[LAK on r2SCAN geometries] low-density a-InGaZnO4 (ρ = 5.24 g/cm³), O atom (neighbours Ga at 1.82 Å (which has 3 O), Zn at 1.86 Å (3 O), In at 2.26 Å (5 O); 2.61 Å from the defect) at an O vacancy (charge +1; the missing O was bonded to 2 Ga and 2 Zn; nearest metals Ga at 1.7 Å, Ga at 1.9 Å, Zn at 2.5 Å, Zn at 3.3 Å and Zn at 3.7 Å) (remark: a learned potential made the glass; this form is never the stable one in HSE06): N_s↑ − N_s↓ in the atom's PAW sphere = 0.004 electrons, n_p↑ − n_p↓ within the atomic PAW sphere = 0.061 electrons
[LAK on r2SCAN geometries] amorphous Ga-Zn oxide (Ga:Zn = 1:5), Zn atom (neighbours O at 1.90, 1.99 and 2.06 Å; nearest metal Zn at 2.73 Å; 1.7 Å from the defect) with the most spin in its sphere at an O vacancy (charge +1; the missing O was bonded to 1 Ga and 2 Zn; nearest metals Zn at 1.7 Å, Zn at 1.8 Å, Ga at 2.5 Å, Zn at 2.7 Å and Zn at 2.8 Å) (remark: a learned potential made the glass; this form is never the stable one in HSE06): N_s↑ − N_s↓ in the atom's PAW sphere = 0.076 electrons, n_p↑ − n_p↓ within the atomic PAW sphere = 0.070 electrons, local d spin magnetization in the PAW sphere = 0.000 electrons
[HSE06 on r2SCAN geometries] In-Ga-Zn oxide (amorphous, 1:3:6 metal atomic ratio), Ga atom (neighbours O at 1.83, 1.83 and 1.85 Å; H at 1.69 Å; nearest metal Zn at 3.02 Å; 1.69 Å from the defect) at an O vacancy holding one H (charge 0; as H on metal; the missing O was bonded to 1 Ga and 3 Zn; nearest metals Zn at 1.8 Å, Ga at 1.9 Å, Zn at 2.2 Å, Zn at 2.7 Å and Zn at 3.5 Å) (remark: a learned potential made the glass; it may ionize in a larger cell; this form is never the stable one in HSE06): N_s↑ − N_s↓ in the atom's PAW sphere = 0.015 electrons, n_p↑ − n_p↓ within the atomic PAW sphere = 0.025 electrons, local d spin magnetization in the PAW sphere = 0.005 electrons
[LAK on r2SCAN geometries] gallium zinc oxide (amorphous, 5 Ga per 1 Zn), O atom (neighbours Ga at 1.83 Å (which has 4 O), Ga at 1.88 Å (3 O), Zn at 2.09 Å (4 O); 2.89 Å from the defect) at an O vacancy (charge +1; the missing O was bonded to 3 Ga; nearest metals Ga at 1.6 Å, Ga at 2.3 Å, Ga at 2.5 Å, Ga at 2.9 Å and Ga at 3.3 Å) (remark: a learned potential made the glass; it may ionize in a larger cell; this form is never the stable one in HSE06): N_s↑ − N_s↓ in the atom's PAW sphere = 0.007 electrons, n_p↑ − n_p↓ within the atomic PAW sphere = 0.057 electrons
[LAK on r2SCAN geometries] In-Ga-Zn oxide (amorphous, 1:4:1 metal atomic ratio), Ga atom (neighbours O at 1.84, 1.87 and 1.87 Å; nearest metal In at 3.03 Å; 1.81 Å from the defect) with the most spin in its sphere at an O vacancy (charge +1; the missing O was bonded to 2 Ga and 1 Zn; nearest metals Ga at 1.8 Å, Ga at 1.9 Å, Zn at 2.2 Å, Zn at 3.6 Å and Zn at 3.7 Å) (remark: a learned potential made the glass; this form is never the stable one in HSE06): N_s↑ − N_s↓ in the atom's PAW sphere = 0.069 electrons, n_p↑ − n_p↓ within the atomic PAW sphere = 0.081 electrons, local d spin magnetization in the PAW sphere = 0.006 electrons
[HSE06 on r2SCAN geometries] amorphous In-Ga-Zn oxide (In:Ga:Zn = 1:3:2), Ga atom (neighbours O at 1.83, 1.85, 1.85 and 1.88 Å; nearest metal Ga at 2.81 Å; 2.61 Å from the defect) at interstitial H (charge 0; as H on metal; nearest metals Zn at 1.8 Å, Ga at 2.4 Å, Ga at 2.6 Å, Ga at 3.1 Å and Ga at 3.3 Å) (remark: a learned potential made the glass; this form is never the stable one in HSE06): N_s↑ − N_s↓ in the atom's PAW sphere = -0.001 electrons, n_p↑ − n_p↓ within the atomic PAW sphere = -0.002 electrons, local d spin magnetization in the PAW sphere = 0.000 electrons
[LAK on r2SCAN geometries] gallium zinc oxide (amorphous, 1 Ga per 1 Zn), O atom (neighbours Ga at 1.82 Å (which has 3 O), Ga at 1.88 Å (4 O), Zn at 2.03 Å (3 O); 2.59 Å from the defect) at an O vacancy (charge +1; the missing O was bonded to 2 Ga and 2 Zn; nearest metals Ga at 1.9 Å, Zn at 1.9 Å, Zn at 2.5 Å, Zn at 3.0 Å and Ga at 3.1 Å) (remark: a learned potential made the glass; this form is never the stable one in HSE06): N_s↑ − N_s↓ in the atom's PAW sphere = 0.010 electrons, n_p↑ − n_p↓ within the atomic PAW sphere = 0.077 electrons
[r2SCAN] amorphous Ga2O3, Ga atom (neighbours O at 1.90, 1.93, 1.94, 1.94, 2.05 and 2.16 Å; nearest metal Ga at 2.99 Å; 4.32 Å from the defect) at an O vacancy (charge +1; the missing O was bonded to 3 Ga; nearest metals Ga at 1.9 Å, Ga at 2.3 Å, Ga at 2.9 Å, Ga at 3.2 Å and Ga at 3.5 Å) (remark: a learned potential made the glass; this form is never the stable one in HSE06): N_s↑ − N_s↓ in the atom's PAW sphere = 0.001 electrons, n_p↑ − n_p↓ within the atomic PAW sphere = 0.000 electrons, local d spin magnetization in the PAW sphere = 0.001 electrons